Simulation summary

PBE+D3(BJ) predicts that 1T-TiSeS (1/1 SL) has a cell volume per atom of 19.3 Å^3/atom.

GGA-PBE predicts that rhombohedral LiAgTa2O6 [No. 148] (2/2 SL) has an electron band mass of 0.56 m0.

GGA-PBE predicts that CrFeN2 [P3m1] has a cell volume per atom of 10.1 Å^3/atom.

PBEsol+D3(BJ) gives InAlGaN3 [Pmm2] (1 + 1 superlattice) a harmonic average of the effective mass of holes over crystal directions of 0.473 m0.

r2SCAN meta-GGA predicts that orthorhombic LaThZn4 [No. 51] (2/2 SL) has a ρ of 7.971 g/cm3, an average nearest-neighbour interatomic distance of 2.810 Å, an a-axis lattice constant of 7.916 Å, a cell parameter along the b axis of 3.635 Å, a unit-cell edge length c of 9.157 Å and a Th–neighbour distance averaged over the 14 closest atoms of 3.258 Å.

r2SCAN+rVV10 gives a sheet of GeBi2SeTe3 (two layers, turned 180°, Se over Bi) (remark: doubtful) a conduction band minimum below the vacuum level of 4.11 eV.

GGA-PBEsol predicts that trigonal ordered Hf0.5Ti0.5NbCN [No. 156] (1/1 SL) has an electronic density of states near the Fermi level (within about 0.4 eV) of 0.270 states/eV per atom.

r2SCAN meta-GGA gives monoclinic ordered Ta0.5Nb0.5WCN [No. 6] (2/2 SL) a Ta–neighbour distance averaged over the 6 closest atoms of 2.215 Å and a Nb–neighbour distance averaged over the 6 closest atoms of 2.235 Å.

r2SCAN meta-GGA predicts that tetragonal NbMo3 [No. 123] has a heat of formation of -0.07 eV atom⁻¹.

Stillinger-Weber (force field) gives monoclinic Cd2Hg2Zn2Se3S3 [No. 6] (1/1 SL) a cell volume per atom of 24.6 Å^3/atom.

PBE+D3(BJ) gives a sheet of ScGaS3 (remark: doubtful) a conduction band minimum below the vacuum level of 3.88 eV.

GGA-PBEsol gives trigonal ordered Na0.5Li0.5Te0.5Se0.5 [No. 156] (4/4 SL) a ρ of 3.942 g/cm3, an average nearest-neighbour interatomic distance of 2.807 Å, an a-axis lattice constant of 4.591 Å, a unit-cell edge length c of 21.83 Å, a Te–neighbour distance averaged over the 7 closest atoms of 2.994 Å and a Se–neighbour distance averaged over the 7 closest atoms of 2.879 Å.

DFT-LDA gives tetragonal NiPtAg2Cu4 [No. 123] (2/2 SL) (remark: doubtful: it includes the strain energy of another functional's geometry) a heat of formation of 0.07 eV atom⁻¹.

PET-MAD-S 1.6 (machine-learned potential) gives tetragonal CuAgIn5Sn [No. 99] (1/1 SL) a largest normal-mode wavenumber at the simulation cell's Brillouin-zone center of 132.2 cm⁻¹.

PET-OMAD-S (machine-learned potential) gives orthorhombic TaAsP [No. 59] (2/2 SL) a bulk modulus B of 151 GPa.

GGA-PBE predicts that monoclinic ordered TiTa0.5Nb0.5Mo2 [No. 10] (1/1 SL) has a ρ of 9.521 g/cm3, an average nearest-neighbour interatomic distance of 2.723 Å, an a-axis lattice constant of 2.829 Å, a cell parameter along the b axis of 8.822 Å, a unit-cell edge length c of 5.326 Å and a β angle of the conventional unit cell of 98.69 °.

vdW-DF-cx gives hexagonal ordered CsMg0.5Cd0.5Br3 [No. 187] (2/2 SL) (remark: doubtful) a harmonic average of the effective mass of holes over crystal directions of 1.387 m0.

optB86b-vdW gives a 2D sheet of SnSSe (remark: doubtful) a conduction band minimum below the vacuum level of 5.24 eV.

PBE+D3(BJ) gives a sheet of ScSbSeTe2 (two layers, turned 180°, Se over Sc) (remark: doubtful) an ionisation energy of 5.63 eV.

DFT-LDA predicts that trigonal ordered Zr0.5Ti0.5ClF [No. 164] (2/2 SL) has a heat of formation of -2.09 eV atom⁻¹.

GGA-PBE gives rhombohedral Ga2NP [No. 160] a ρ of 4.739 g/cm3, an average nearest-neighbour interatomic distance of 2.089 Å, an a-axis lattice constant of 3.560 Å, a unit-cell edge length c of 17.66 Å and an average Ga nearest-neighbor distance of 2.053 Å.

GGA-PBE gives a 2D sheet of GeBrI (bilayer, parallel stacking, I over Ge) (remark: doubtful) a conduction band minimum below the vacuum level of 4.47 eV.

GGA-PBEsol gives Zn2SeTe [P3m1] an elastic constant C33 of 111.4 GPa, an elastic constant C44 of 20.96 GPa, a largest normal-mode wavenumber at the simulation cell's Brillouin-zone center of 213.3 cm⁻¹, a Voigt-Reuss-Hill Poisson ratio ν_VRH of 0.304, a longitudinal sound speed in the polycrystalline material of 4.022 km s⁻¹ and a polycrystalline shear wave velocity of 2.134 km s⁻¹.

r2SCAN meta-GGA gives hexagonal BaAuBi [No. 194] a bulk modulus B of 44 GPa.

AM05 predicts that PdPtAu2 [P-6m2] (3 + 3 superlattice) has a calculated electronic band gap of 0.00 eV.

r2SCAN meta-GGA predicts that a 2D sheet of WTe2 (double layer, 180° relative rotation, Te facing a hollow of the other layer) has a calculated electronic band gap of 1.18 eV.

GGA-PBE predicts that a 2D sheet of TaSe2 has an electronic density of states near the Fermi level (within about 0.2 eV) of 0.801 states/eV per atom.

PET-OMat-S+D3(BJ) (machine-learned potential) gives a 2D sheet of ordered In0.5Ga0.5S (two monolayers stacked with a 180° twist, sulfur above sulfur) a binding energy per unit area between the two layers of 0.189 J/m^2.

GGA-PBE predicts that PtNiSi2 [Pmc21] has an electronic density of states near the Fermi level (within about 0.4 eV) of 0.262 states/eV per atom.

GGA-PBE gives orthorhombic Ta3Nb3As2P4 [No. 44] (1/1 SL) a ρ of 9.180 g/cm3, an average nearest-neighbour interatomic distance of 2.545 Å, an a-axis lattice constant of 3.386 Å, a cell parameter along the b axis of 10.14 Å, a unit-cell edge length c of 11.54 Å and a Nb–neighbour distance averaged over the 6 closest atoms of 2.573 Å.

SevenNet-l3i5 (machine-learned potential) predicts that monoclinic ordered PbTe0.25S0.25Se0.5 [No. 11] (2/2 SL) has a heat of formation of -0.52 eV atom⁻¹.

GGA-PBEsol gives Li2TaNbO6 [R3] (2 + 2 superlattice) a harmonic average of the effective mass of holes over crystal directions of 1.895 m0.